Simulation summary

1. monoclinic Nb<sub>3</sub>SeS<sub>8</sub> (space group C2/m): r²SCAN+D3(BJ) lowest zone-center optical phonon frequency (negative if imaginary) 32.53 1/cm
2. tetragonal NaAlVO<sub>4</sub> (space group I-4): DFT-HSE06 atomic volume 14.7 Å^3/atom
3. orthorhombic ordered Mg<sub>0.5</sub>Zn<sub>0.5</sub>O (space group Pmn2<sub>1</sub>), -0.8% biaxial strain in the (001) plane: r²SCAN+D4 E<sub>strain</sub> 0.827 meV atom⁻¹, half-trace of the in-plane stress tensor (compression negative) -0.982 GPa
4. tetragonal AgBS<sub>2</sub> (space group I-42d): DFT-r2SCAN E<sub>f</sub> -0.34 eV per atom
5. orthorhombic LiGeNO (space group Pmmn): MACE-MPA-0+D3(BJ) (machine-learned potential) lowest zone-center optical phonon frequency (negative if imaginary) 173.4 1/cm
6. orthorhombic HfVCSi (space group Pmn2<sub>1</sub>): PET-MAD-S 1.6 (machine-learned potential) bulk modulus B<sub>0</sub> 155 GPa
7. Mg3ZnO4 (space group R-3m): DFT-r2SCAN calculated density 4.482 g/cm3, average nearest-neighbor distance 2.100 Å, lattice parameter a 2.983 Å, c-axis length 29.18 Å, minimum nearest-neighbour distance for Zn 2.136 Å
8. Ge2C3 (space group I-4m2): DD-RSH-CAM calculated E<sub>g</sub> 2.04 eV